First-principles data

Compound & Space group & Theory & Result \\
\hline
LaB2O4Cl & P-1 & DFT (r2SCAN) & valence-band separation Ev1 − Ev2 0.33 eV \\
Ba2PdPt2 & Immm & DFT (r2SCAN) & R(450 nm) 42 %; R(550 nm) 43 %; R(633 nm) 42 %; R(650 nm) 43 % \\
Sr3Ni2O6 & R-3c & r²SCAN+U shifted to the HSE06 gap & index of refraction at 589 nm for light polarized perpendicular to the c-axis 2.27; refractive index n in the crystallographic c direction at λ = 589 nm 2.40 \\
HfTiAl6 & P4/mmm & DFT (r2SCAN) & DOS(EF) 0.47 per eV per atom \\
Mg6Ag5Au & Cmmm & DFT (r2SCAN) & mean atoms-in-molecules (AIM) basin volume for Mg 6.2 Å3; mean atoms-in-molecules (AIM) basin volume for Ag 28.9 Å3; mean atoms-in-molecules (AIM) basin volume for Au 33.5 Å3 \\
Mn2Ti3Sn(PO4)6 & R3 & r²SCAN+U & ⟨q_Bader⟩(Mn) 1.62 e; ⟨q_Bader⟩(Ti) 2.28 e; ⟨q_Bader⟩(Sn) 2.75 e; ⟨q_Bader⟩(P) 3.91 e; ⟨q_Bader⟩(O) -1.51 e \\
FrLiWO4 & I-4 & r²SCAN+U & calculated smallest direct band-gap energy Eg,dir 4.96 eV; calculated electronic band gap Eg with SOC included 4.95 eV; calculated direct band gap with SOC 4.95 eV \\
Ba2Sc2O5 & Pbam & r²SCAN with spin–orbit coupling & magnitude of the valence-band spin splitting 0.00 meV; linear-in-k valence-band spin-splitting parameter 0.00 eV Å; conduction-band spin splitting Δc 0.00 meV; spin-splitting parameter α of the conduction band 0.00 eV Å \\